Calculated properties

Ir(EtCp)(COD)/HCOOH thermal ALD process for Ir on Ir(100), doses: 10 Pa for 2 s then 100 Pa for 10 s, with 5 s purges, cod: 1,5-cyclooctadiene by a mean-field microkinetic model on optB88-vdW//rev-vdW-DF2 (worse than guessing on published processes) (remark: this model missed its lab check; the model has no sink for the precursor's carbon, so any that stays limits growth; self-limited growth, with solid C favoured) → net number of Ir atoms deposited per unit area per cycle at 400 °C 1.2 atoms/nm²